First-principles data

PtAu3Ag4 in P-1, neutral Ag vacancy (next to 6 Ag, 5 Au and 1 Pt), 32-atom cell | r²SCAN | density of states within about 0.4 eV of the Fermi energy 0.318 states/eV per atom
neodymium bromide (NdBr₃) in Cmcm, sheet, 2 layers | r2SCAN+D3(BJ) (remark: doubtful) | effective mass of electrons 3.60 m_0
SbAs₃Te₆ in P2₁/m | evGW0@r2SCAN | calculated largest spacing between adjacent energy levels near the Fermi level 0.698 eV | calculated gap between the highest occupied and lowest unoccupied levels 0.698 eV
IrAgCu2Al4 in P3m1, neutral Al-on-Ir antisite, 32-atom cell, from the pure elements | LDA (remark: doubtful: it includes the strain energy of another functional's geometry) | defect formation energy 3.11 eV
cubic Laves phase Cr₂Ti, yttrium substituting for chromium, 1 in 16 | LDA | density of states within about 0.4 eV of the Fermi energy 0.875 states/eV per atom
PdScY in P31m, neutral scandium-on-yttrium antisite defect, 27-atom cell, from the pure elements | r²SCAN | defect formation energy 0.16 eV
TiSnAg₂S₄ in Pmn2₁ | PBEsol | calculated energy gap 0.98 eV
AlCu₂Zr₅ in I4/mmm, (100) surface, 4.3 Å film | HSE06 | density of states within about 0.2 eV of the Fermi energy 0.882 states/eV per atom
ZnCa₂N₂ in I4/mmm, (100) surface, 7.1 Å film | TPSS | work function 2.45 eV
RuBa₂N₂ in I4/mmm, lanthanum substituting for barium, 1 in 10 | PBEsol | substitutional energy -0.87 eV
MgGeN2 in I-42d, (110) surface, 5.0 Å film | revTPSS | electron affinity (EA) 3.44 eV
CoAu2Cu3Sn6 in P3m1, neutral Sn vacancy (site 3 of 6), 36-atom cell, from the pure elements | r2SCAN+SOC (remark: doubtful: it includes the strain energy of another functional's geometry) | defect formation energy 1.26 eV
ZnCdSSe in Pmn2₁, (100) surface, 14.2 Å film | r²SCAN | surface energy 0.39 J/m²
Cs2LuAgCl6 in Fm-3m, neutral Ag vacancy, 40-atom cell | r²SCAN | net magnetic moment of the simulation cell (spin only) 1 μB | largest atomic spin magnetic moment 0.144 μB
potassium hexafluoroiridate(IV) (K₂IrF₆) in P3̄m1 | LDA | calculated largest spacing between adjacent energy levels near the Fermi level 2.456 eV | calculated gap between the highest occupied and lowest unoccupied levels 0.000 eV
Sn₂VS₂Se₄ in Cm, sheet, 2 layers | HSE06+D3(BJ) | largest atomic spin magnetic moment 1.334 μB
Fe2Al in I41/amd, (110) surface, 3.8 Å film | r2SCAN+rVV10 (remark: doubtful: it includes the strain energy of another functional's geometry) | surface energy 2.48 J/m²
GaNi₄Sc₂Ge₃ in P4̄m2, zinc substituting for gallium, 1 in 4 | r2SCAN+rVV10 | substitutional energy 0.49 eV
LaTeO₄F in C2/m, neutral missing tellurium atom, 28-atom cell | AM05 | net magnetic moment of the simulation cell (spin only) 2 μB | largest atomic spin magnetic moment 0.559 μB
Ga₄In₂P₃Sb₃ in P3m1, neutral missing indium atom (next to 3 P and 1 Sb), 48-atom cell, from the pure elements | PBEsol | defect formation energy 2.75 eV
RaBa₃F₈ in Pm3̄m | PBEsol | polycrystalline longitudinal elastic wave velocity v_l 4.109 km/s | v_t (polycrystal) 2.124 km/s | Debye temperature from elastic constants 262.0 K
ScGeNbO6 in P42nm, Fe substituting for Ge, 12.5% Fe | r²SCAN | net magnetic moment of the simulation cell (spin only) 4 μB | largest atomic spin magnetic moment 3.252 μB
Ti₂S₃Se in Pm | optB88-vdW | density of states within about 0.4 eV of the Fermi energy 0.270 states/eV per atom
HfBa₆O₈ in Fm3̄m | HSE06 | volume per atom 20.6 A^3/atom
Zn₂HgCdS₄ in Pm | HSE06 | calculated largest spacing between adjacent energy levels near the Fermi level 1.841 eV | calculated gap between the highest occupied and lowest unoccupied levels 1.841 eV
AuPd₂Cr in P4/mmm | HSE06 | calculated energy gap 0.00 eV
MoSi in P4/nmm, neutral Mo vacancy, 32-atom cell | PBEsol | density of states within about 0.4 eV of the Fermi energy 0.404 states/eV per atom
Sn₄S₅ in I4/m | PET-OMAD-S (machine-learned potential) | c44 12.94 GPa | ν_VRH 0.325 | polycrystalline longitudinal elastic wave velocity v_l 4.008 km/s | v_t (polycrystal) 2.039 km/s | Debye temperature from elastic constants 237.0 K
strontium hexafluorogermanate (SrGeF₆) in R3̄m, (112̄0) surface, 10.7 Å film | LDA | calculated lowest direct bandgap 5.658 eV
NbCs₂Br₂I₄ in I4/mmm, bismuth substituting for niobium, 1 in 4 | vdW-DF-C09 | density of states within about 0.4 eV of the Fermi energy 0.605 states/eV per atom
CdBeZnHgTe4 in I-4 | r²SCAN | G_VRH 21.80 GPa | Young's modulus (Voigt–Reuss–Hill average) 56.66 GPa | c11 67.60 GPa | c12 38.20 GPa | c13 37.59 GPa | c33 62.86 GPa
Zn₄Ni₄Co₄Zr₃Hf in P4̄3m | PBEsol | ΔH_f -0.34 eV/atom